DFT results

Q: What does DFT (r2SCAN) give for a neutral zinc-site vacancy in Zn2MgS3 (space group Cmc21, No. 36)?
A: The change in total supercell magnetisation on introducing a vacancy is 0.00 μ_B.

Task: estimate the DFT (r2SCAN) result for a neutral nitrogen-site vacancy in TaTi5N6 (space group C2/m, No. 12).
Answer: change in total supercell magnetisation on introducing a vacancy 0.00 μ_B

Task: estimate the hybrid DFT (HSE06) result for a neutral oxygen-site vacancy in AlInO3 (space group P63/mmc, No. 194).
Answer: change in total supercell magnetisation on introducing a vacancy 0.00 μ_B

Task: estimate the r2SCAN+rVV10 result for a neutral magnesium-site vacancy in In2Mg3Se6 (space group R-3m, No. 166).
Answer: change in total supercell magnetisation on introducing a vacancy 0.00 μ_B

Task: estimate the r2SCAN+rVV10 result for a neutral tantalum-site vacancy in NiTaRb2Se4 (space group C2/c, No. 15).
Answer: change in total supercell magnetisation on introducing a vacancy -1 μ_B

Q: What does DFT (r2SCAN) give for a neutral copper-site vacancy in AgCu9 (space group Pmmm, No. 47)?
A: The change in total supercell magnetisation on introducing a vacancy is 0.00 μ_B.

Task: estimate the DFT (r2SCAN) result for a neutral iridium-site vacancy in IrNd2 (space group Pnma, No. 62) (remark: 4f moments left out).
Answer: change in total supercell magnetisation on introducing a vacancy 0.00 μ_B

Q: What does DFT (r2SCAN) give for a neutral C vacancy in HfNb5C6 (space group C2/m)?
A: The change in total supercell magnetisation on introducing a vacancy is 0.00 μ_B.

Q: What does r2SCAN+rVV10 give for a neutral bismuth-site vacancy in CuBiTe2 (space group P3m1, No. 156)?
A: The change in total supercell magnetisation on introducing a vacancy is 0.00 μ_B.

Q: What does DFT (r2SCAN) give for a neutral zinc-site vacancy in Zn4Pt2Th (space group P42/mnm, No. 136)?
A: The change in total supercell magnetisation on introducing a vacancy is 0.00 μ_B.

Task: estimate the DFT (r2SCAN) result for a neutral oxygen-site vacancy in Nb3Ba4O10 (space group I4/mmm, No. 139).
Answer: change in total supercell magnetisation on introducing a vacancy 1.25 μ_B

Q: What does DFT (r2SCAN) give for a neutral hafnium-site vacancy in Rh2HfSc (space group Fm-3m, No. 225)?
A: The change in total supercell magnetisation on introducing a vacancy is 0.00 μ_B.

Task: estimate the DFT (PBEsol) result for a neutral nitrogen-site vacancy in VTi7N8 (space group Fm-3m, No. 225).
Answer: change in total supercell magnetisation on introducing a vacancy 0.00 μ_B

Q: What does DFT (r2SCAN) give for a neutral carbon-site vacancy in NbTa2Ti2C5 (space group R3m, No. 160)?
A: The change in total supercell magnetisation on introducing a vacancy is 0.00 μ_B.

Q: What does r2SCAN+rVV10 give for a neutral S vacancy in Bi2TeS5 (space group Cmcm)?
A: The change in total supercell magnetisation on introducing a vacancy is 0.00 μ_B.

Q: What does r2SCAN+rVV10 give for a neutral zinc-site vacancy in Zn2SrAs2 (space group P-3m1, No. 164)?
A: The change in total supercell magnetisation on introducing a vacancy is 0.00 μ_B.

Task: estimate the DFT (r2SCAN) result for a neutral nitrogen-site vacancy in Ba6Ge5N2 (space group Pmmn, No. 59).
Answer: change in total supercell magnetisation on introducing a vacancy 0.00 μ_B

Q: What does DFT (r2SCAN) give for a neutral Ni vacancy in MnNi2 (space group I41/amd)?
A: The change in total supercell magnetisation on introducing a vacancy is -0.02 μ_B.

Task: estimate the DFT (r2SCAN) result for a neutral oxygen-site vacancy in tetragonal WNiSr2O6.
Answer: change in total supercell magnetisation on introducing a vacancy 0.00 μ_B

Q: What does DFT (r2SCAN) give for a neutral oxygen-site vacancy in tetragonal HfSrO3?
A: The change in total supercell magnetisation on introducing a vacancy is 0.00 μ_B.

Q: What does DFT (r2SCAN) give for a neutral zinc-site vacancy in chalcopyrite ZnSiAs2?
A: The change in total supercell magnetisation on introducing a vacancy is 0.00 μ_B.

Task: estimate the DFT (r2SCAN) result for a neutral silver-site vacancy in GaHg2AgSe4 (space group I-42m, No. 121).
Answer: change in total supercell magnetisation on introducing a vacancy 0.00 μ_B

Q: What does DFT (r2SCAN) give for a neutral nitrogen-site vacancy in WC-type VN (space group P-6m2, No. 187)?
A: The change in total supercell magnetisation on introducing a vacancy is 0.00 μ_B.

Q: What does DFT (r2SCAN) give for a neutral potassium-site vacancy in Tl2Au3K3 (space group Cmcm, No. 63)?
A: The change in total supercell magnetisation on introducing a vacancy is 0.00 μ_B.